DFT results

r²SCAN+rVV10 gives the potassium zirconium phosphide K2ZrP2 [Ibam] a density of 2.43 g/cm3, a ΔE vs. competing phases of 50 meV atom⁻¹ and an atomisation energy per atom of 3.83 eV per atom. DFT-r2SCAN gives the lutetium rhodium hydride LuRhH6 [F-43m] a density of 6.34 g/cm3 and an atomisation energy per atom of 3.45 eV per atom. r²SCAN+rVV10 predicts that InAlSiS4 [I222] has a density of 2.85 g/cm3, a ΔE vs. competing phases of 25 meV atom⁻¹ and an atomisation energy per atom of 4.23 eV per atom. DFT-r2SCAN gives the mercury uranium oxide HgUO4 [Cmmm] a density of 8.96 g/cm3, a ΔE vs. competing phases of -3 meV atom⁻¹ and an atomisation energy per atom of 5.18 eV per atom. DFT-r2SCAN gives Pb(BF4)F [Cm] a density of 5.28 g/cm3, a ΔE vs. competing phases of 49 meV atom⁻¹ and an atomisation energy per atom of 4.76 eV per atom. r²SCAN+rVV10 predicts that NaOH·2H2O [Amm2] has a density of 1.80 g/cm3, a ΔE vs. competing phases of 33 meV atom⁻¹ and an atomisation energy per atom of 3.57 eV per atom. r²SCAN+rVV10 gives intermetallic Li5Ir2PdPt2 [Amm2] a density of 11.40 g/cm3, a ΔE vs. competing phases of 30 meV atom⁻¹, an atomisation energy per atom of 4.37 eV per atom and a D(E_F) of 0.36 per eV per atom. DFT-PBEsol predicts that intermetallic SrAu [Pm-3m] has a density of 8.91 g/cm3 and a D(E_F) of 0.68 per eV per atom. r²SCAN+rVV10 predicts that cesium sodium bismuth chloride (Cs2NaBiCl6) [Fm-3m] has a density of 3.78 g/cm3, a ΔE vs. competing phases of -12 meV atom⁻¹ and an atomisation energy per atom of 3.25 eV per atom. DFT-r2SCAN gives Mo3Tc [Cmcm] a density of 10.46 g/cm3, a ΔE vs. competing phases of 35 meV atom⁻¹, an atomisation energy per atom of 5.75 eV per atom and a D(E_F) of 0.97 per eV per atom. r²SCAN+rVV10 predicts that Tl2SeI2Br4 [I4/m] has a density of 5.99 g/cm3, a ΔE vs. competing phases of 18 meV atom⁻¹ and an atomisation energy per atom of 2.28 eV per atom. DFT-PBE predicts that ThNb2Si2C [P4/mmm] has a density of 7.78 g/cm3, a ΔE vs. competing phases of 38 meV atom⁻¹, an atomisation energy per atom of 6.83 eV per atom and a D(E_F) of 0.56 per eV per atom.